When InP/Hg0.25Mg0.75S0.625Se0.375 on InP(110) is calculated with HSE06 + SOC (remark: this method failed a lab check: barrier for electrons), the electron barrier from InP into Hg$_{0.25}$Mg$_{0.75}$S$_{0.625}$Se$_{0.375}$ is -0.00395 eV.
When I4/mmm WSi2(101) on I4/mmm La2O2Te(101) is calculated with r2SCAN+rVV10, the d$_{min}$ (film–substrate) is 3.06 Å and the interface dipole (ID) is 2.11 eV.
We ran r2SCAN+rVV10 with HSE06 band edges on a film of Au (110) on As$_2$SO$_6$ (001) (remark: this method failed a lab check: a barrier's change between two metals on one substrate) and found that its electron injection barrier is 2.32 eV and its hole injection barrier is 3.40 eV.
We ran r2SCAN+rVV10 with HSE06 band edges on Cccm SrGa2Te4(010) on F-43m ZnTe(110) and found that its hole barrier from SrGa$_2$Te$_4$ into ZnTe is -0.00487 eV and its electron barrier from ZnTe into SrGa$_2$Te$_4$ is -1.19 eV.
We ran r2SCAN+rVV10 with HSE06 band edges on ZnO (10$\bar{1}$0) covered by HfO$_2$ (001) [Pbca] and found that its hole barrier from HfO$_2$ into ZnO is -1.70 eV and its electron barrier from ZnO into HfO$_2$ is 1.79 eV. In the lab, the interface of HfO2 with ZnO shows a conduction band offset of 2.29 eV (HfO2's edge is the higher).
When the In$_{0.75}$Al$_{0.25}$As$_{0.3125}$P$_{0.125}$Sb$_{0.5625}$/CdMgTe (31.25% Cd) heterojunction grown on MgSe$_{0.1875}$Te$_{0.8125}$(110) is calculated with HSE06 + SOC, the hole barrier from In$_{0.75}$Al$_{0.25}$As$_{0.3125}$P$_{0.125}$Sb$_{0.5625}$ into Cd$_{0.3125}$Mg$_{0.6875}$Te is 0.934 eV, the calculated energy gap of In$_{0.75}$Al$_{0.25}$As$_{0.3125}$P$_{0.125}$Sb$_{0.5625}$ is 0.211 eV and the calculated energy gap of Cd$_{0.3125}$Mg$_{0.6875}$Te is 2.34 eV.
We ran r2SCAN+rVV10 with HSE06 band edges on R3m BaTiO3(11-20) on R-3c AlF3(10-14) and found that its hole barrier from BaTiO$_3$ into AlF$_3$ is 3.90 eV and its electron barrier from AlF$_3$ into BaTiO$_3$ is -3.18 eV.
We ran r²SCAN on As$_2$O$_6$Sr (P$\bar{3}$1m) and found that its atomic volume is 12.5 Å^3/atom.
We ran r2SCAN+rVV10 on V$_2$Se$_9$ (110) on a BaSnO$_3$ (100) substrate and found that its separation work is 0.697 J/m2, its d$_{min}$ (film–substrate) is 1.68 Å and its interface dipole (ID) is 0.480 eV.
We ran r2SCAN+rVV10 on rhombohedral GeTe (11$\bar{2}$0) on an InP (100) substrate and found that its separation work is 0.957 J/m2, its d$_{min}$ (film–substrate) is 2.36 Å and its interface dipole (ID) is 0.390 eV.
We ran r²SCAN on amorphous SiO$_2$ with a Ga$_3$La overlayer (remark: a learned potential made the glass) and found that its eWF is 3.38 eV, its work function of the metal surface exposed by separating the interface is 2.58 eV and its unrelaxed work of separation is 1.36 J/m2.
When MoN (10$\bar{1}$0) on a ZnGa$_2$O$_4$ (100) substrate is calculated with r2SCAN+rVV10 (remark: this method failed a lab check: work of separation), the separation work is 2.58 J/m2.
We ran r2SCAN+rVV10 on DyH$_2$ (111) on a NiSi (011) substrate and found that its separation work is 2.27 J/m2, its d$_{min}$ (film–substrate) is 1.69 Å and its work function of DyH$_2$ minus that of NiSi is -1.91 eV.
When WSi$_2$ (001) on an AlP (110) substrate is calculated with r2SCAN+rVV10 (remark: this method failed a lab check: work of separation), the separation work is 1.80 J/m2.
When the (001) facet of Ge$_2$Ni$_2$Pr (I4/mmm) (NSP calculation) is calculated with r²SCAN, the surface energy per unit area is 1.40 J/m2.
When TiS$_3$ (10$\bar{1}$) on a ZnF$_2$ (110) substrate is calculated with r2SCAN+rVV10, the separation work is 0.346 J/m2, the d$_{min}$ (film–substrate) is 2.50 Å and the interface dipole (ID) is 0.147 eV.
We ran r2SCAN+rVV10 on InSb (110) on a BaB$_2$Se$_6$ (001) substrate and found that its separation work is 0.283 J/m2, its d$_{min}$ (film–substrate) is 2.73 Å and its interface dipole (ID) is -0.454 eV.
We ran r2SCAN+rVV10 on I4/mmm ZrAl3(001) on Fm-3m TaN(100) and found that its separation work is 2.35 J/m2, its d$_{min}$ (film–substrate) is 2.08 Å and its work function of ZrAl$_3$ minus that of TaN is 1.17 eV.
When Rh (111) on a CaMg$_2$Sb$_2$ (0001) substrate is calculated with r2SCAN+rVV10, the d$_{min}$ (film–substrate) is 2.61 Å and the interface dipole (ID) is 2.19 eV.
We ran r2SCAN+rVV10 on Fm-3m Cs2PbCl6(100) on Pbcn BiVO4(010) and found that its separation work is 0.224 J/m2, its d$_{min}$ (film–substrate) is 3.05 Å and its interface dipole (ID) is -0.821 eV.
When amorphous ZrO$_2$ with a BiTi overlayer is calculated with r²SCAN (remark: a learned potential made the glass; this method failed a lab check: effective work function on HfO₂), the eWF is 3.91 eV.
We ran r2SCAN+rVV10 with HSE06 band edges on Ca$_2$SiO$_4$ (100) covered by PbS (110) and found that its hole barrier from PbS into Ca$_2$SiO$_4$ is 3.09 eV and its electron barrier from Ca$_2$SiO$_4$ into PbS is -2.39 eV.
When Ca$_3$WO$_6$ (10$\bar{1}$) on an InSb (110) substrate is calculated with r2SCAN+rVV10, the separation work is 0.678 J/m2, the d$_{min}$ (film–substrate) is 2.03 Å and the interface dipole (ID) is -0.730 eV.
When a film of FeNi$_3$ (100) on Ca$_4$Bi$_2$O (001) is calculated with r2SCAN+rVV10 with HSE06 band edges (remark: this method failed a lab check: a barrier's change between two metals on one substrate), the electron injection barrier is 0.162 eV and the hole injection barrier is 0.761 eV.
When the Al$_{0.375}$Ga$_{0.625}$As$_{0.3125}$P$_{0.375}$Sb$_{0.3125}$/HgMgS (12.5% Hg) heterojunction grown on Ge(110) is calculated with HSE06 + SOC (remark: this method failed a lab check: barrier for electrons), the electron barrier from Al$_{0.375}$Ga$_{0.625}$As$_{0.3125}$P$_{0.375}$Sb$_{0.3125}$ into Hg$_{0.125}$Mg$_{0.875}$S is -0.257 eV.
We ran r2SCAN with HSE06 band edges on an Ir/AlGaAs$_2$ (001) Schottky contact (remark: this method failed a lab check: a barrier's change between two contacts on one III–V crystal; this method failed a lab check: a barrier's change between two nitrides or other such compounds on Si or Ge) and found that its electron injection barrier is 0.977 eV and its hole injection barrier is 0.762 eV.
We ran r2SCAN+rVV10 with HSE06 band edges on BaMg$_2$P$_2$ (10$\bar{1}$1) covered by ZnTe (100) and found that its hole barrier from ZnTe into BaMg$_2$P$_2$ is 0.292 eV and its electron barrier from BaMg$_2$P$_2$ into ZnTe is 0.569 eV.
When C49 Si$_2$Zr is calculated with r²SCAN, the work of adhesion at the interface with Al(111) calculated with the r2SCAN functional is 1.70 J/m2, the interfacial energy with Al(111) (r2SCAN) is 0.70 J/m2 and the r2SCAN wetting ratio with Al(111) is 0.90.
We ran r2SCAN+rVV10 on MgB$_2$ (10$\bar{1}$0) on a SnSe$_2$ (0001) substrate and found that its d$_{min}$ (film–substrate) is 2.06 Å and its interface dipole (ID) is -0.836 eV.
We ran r2SCAN+rVV10 on Pt (111) on a BaSe (100) substrate and found that its d$_{min}$ (film–substrate) is 2.52 Å and its interface dipole (ID) is 2.66 eV.
When MgAl$_2$O$_4$ (111) covered by Li$_2$O (111) is calculated with r2SCAN+rVV10 with HSE06 band edges, the hole barrier from Li$_2$O into MgAl$_2$O$_4$ is 0.689 eV and the electron barrier from MgAl$_2$O$_4$ into Li$_2$O is 0.0864 eV.
We ran r2SCAN+rVV10 on V (110)/Sr-terminated orthorhombic perovskite-type SrHfO$_3$ (101) (remark: this method failed a lab check: a work of adhesion's change between two substrates) and found that its ideal work of separation (W$_{sep}$) is 1.49 J/m2, its W$_{ad}$ (capped at 2γ_metal) is 1.49 J/m2 and its contact angle (CA) is 119 degrees.